DFT results

Crystal, System, Theory, Remark, Initial-state part of the O 1s shift (relative to the substrate's own line) [eV]
a-SiO₂ (4.1 F/nm²), "surface O atom (bonded to Si, and to O of the adsorbate; 2.0 Å below the adsorbate-free surface's top heavy atom) beside adsorbed atomic O, surface coverage 0.69 nm⁻²", r2SCAN ΔSCF on r2SCAN+rVV10 geometries, "its lab check passed, but had no case like this; one small patch, and a learned potential made the glass; the surface is metastable, as it has a lower form; a bond of the surface opens", 1.11